First-principles data

Calculations on the monoclinic Pb$_{2}$O$_{3}$(10$\bar{1}$)/cubic Na$_{2}$Se(110) interface with r2SCAN+rVV10 yield an interface separation energy of 0.74 J m-2, a minimum atom–atom distance between film and substrate of 1.86 angstrom and a potential step due to the interface dipole of 0.98 eV.
With a dielectric-dependent hybrid+SOC, we obtain for β-Al1.25In0.5Ga0.25O3/β-Al0.5Ga1.5O3 on β-Ga2O3(−201) (remark: this method failed a lab check: barrier for holes) a valence-band offset (first layer minus the second layer) of 0.112 eV.
Calculations on an a-Al$_{0.8}$Sm$_{0.2}$O$_{1.5}$ gate dielectric on 4H-SiC with r2SCAN with hybrid band edges (remark: a learned potential made the glass; 4f levels left out) yield a ΔE$_{v}$ (barrier for holes) of 2.873 eV.
Calculations on amorphous SiO2/largely crystalline HfO2 with an oxide layer of 50% Dy and 50% Ge with r2SCAN with HSE06's opening (remark: a learned potential made the glass; 4f levels left out) yield a calculated band gap E$_{g}$ of the slab of 4.908 eV.
Calculations on the tetragonal ZnSnAs$_{2}$(110)/δ-UO$_{3}$(110) interface with r2SCAN+rVV10 yield an interface separation energy of 1.02 J m-2, a minimum atom–atom distance between film and substrate of 2.04 angstrom and a potential step due to the interface dipole of -0.33 eV.
With r2SCAN+rVV10 with HSE06 band edges, we obtain for orthorhombic Rb$_{2}$PtS$_{2}$(011) covered by cubic Sc$_{3}$InN(110) (remark: this method failed a lab check: a barrier's change between two metals on one substrate) a Schottky barrier Φ$_{n}$ of 0.63 eV and a Schottky barrier Φ$_{p}$ of 1.78 eV.
Calculations on the cubic InSb(110)/orthorhombic In$_{4}$Te$_{3}$(010) interface with r2SCAN+rVV10 yield an interface separation energy of 0.36 J m-2, a minimum atom–atom distance between film and substrate of 3.00 angstrom and a potential step due to the interface dipole of 0.23 eV.
With r2SCAN meta-GGA, we obtain for BeCo/4H-SiC(000$\bar{1}$) a specific interfacial energy of 1.09 J m-2.